DFT results

Q: What does r²SCAN give for trigonal CsLaPbF6 (P31c) (ordered P3 structure with 100% unlike-atom pairs)?
A: The calculated band gap is 5.87 eV.